Simulation summary

r2SCAN+rVV10 gives the reaction O-H* + WCl6 → O-WCl5* + HCl (first ligand exchange) on hydroxylated α-Al2O3(0001) surface bearing 15.3 bridging OH per nm² (1.37 nm² supercell) (remark: the saddle covers only a later part of the step) a zero-point correction to the activation barrier (from the start of the path) of -0.07 eV and a ZPE correction to the TS energy (relative to separated reactants) of -0.09 eV.

r2SCAN+rVV10 predicts that the reaction GaCH3(g) + H* → GaH(CH3)* (insertion in a surface bond) at a surface Ge atom on H-passivated Ge(111) (1.25 nm² surface cell) has a ZPE contribution to the surface reaction barrier Ea, referenced to the adsorbed reactant of -0.03 eV, a ZPE correction to the transition state energy, referenced to the separated reactants of 0.00 eV, a zero-point energy correction to the adsorption energy before reaction of 0.03 eV and a ZPE contribution to the overall reaction energy, from the separated reactants to the product of 0.07 eV.